Computed values

Formula & Space group & System & Theory & Remark & Result \\
\hline
La$_2$PTe & P4/mmm & using the La$_2$AsTe cell parameters & SCAN & - & DOS within ~0.2 eV of E$_F$ 0.389 states/eV per atom; average electron speed at the Fermi level 6.799 10⁵ m/s \\
Ti$_4$RuPd & P4/mmm & - & DFT-LDA & doubtful: the average over energy may be far from the value at the Fermi level itself, and can even change the other way & DOS within ~0.2 eV of E$_F$ 0.716 states/eV per atom \\
MnInAl$_2$ & I4/mmm & - & PBEsol+SOC & - & DOS within ~0.2 eV of E$_F$ 0.365 states/eV per atom; maximum local spin moment 2.105 μB; maximum absolute local orbital moment 0.033 μB \\
HfRhPtIn & I$\bar{4}$m2 & - & DFT (PBEsol) & - & DOS within ~0.2 eV of E$_F$ 0.294 states/eV per atom; average electron speed at the Fermi level 2.888 10⁵ m/s; G$_{Hill}$ 66.61 GPa; modulus of elasticity (Hill average) 179.2 GPa; C$_{11}$ 232.8 GPa; C$_{12}$ 161.3 GPa \\
BaAu2 & P6/mmm & - & HSE06 hybrid DFT & - & DOS within ~0.2 eV of E$_F$ 0.269 states/eV per atom \\
Ti$_3$HfCN$_3$ & P4/mmm & - & DFT (PBEsol) & - & DOS within ~0.2 eV of E$_F$ 0.372 states/eV per atom; G$_{Hill}$ 195.8 GPa; modulus of elasticity (Hill average) 476.9 GPa; C$_{11}$ 617.5 GPa; C$_{12}$ 123.1 GPa; C$_{13}$ 127.0 GPa \\
Ti$_4$N$_3$ & Cmmm & - & WC & - & DOS within ~0.2 eV of E$_F$ 0.521 states/eV per atom \\
La$_2$PdSi & Amm2 & using the La$_2$CuSi cell parameters & DFT (PBEsol) & - & DOS within ~0.2 eV of E$_F$ 0.818 states/eV per atom; average electron speed at the Fermi level 2.398 10⁵ m/s; orientationally averaged unscreened plasma frequency 2.320 eV; orientation-averaged ρλ product 27.17 10⁻¹⁶ Ω m² \\
TiSTe & P$\bar{3}$m1 & biaxial ε$_∥$ = -1.5%, (0001) plane & DFT-LDA & - & DOS within ~0.2 eV of E$_F$ 0.554 states/eV per atom; energy relative to the unstrained structure 4.100 meV atom⁻¹; mean biaxial stress (tension positive) -1.925 GPa \\
V$_3$S$_2$ & I4/mmm & - & vdW-DF-cx & - & DOS within ~0.2 eV of E$_F$ 0.686 states/eV per atom \\
Pd$_3$TeS$_3$Se$_2$ & P3m1 & - & r2SCAN+rVV10+SOC & - & DOS within ~0.2 eV of E$_F$ 0.372 states/eV per atom \\
HfTiBS & P6$_3$mc & - & HSE06 hybrid DFT & - & DOS within ~0.2 eV of E$_F$ 0.351 states/eV per atom \\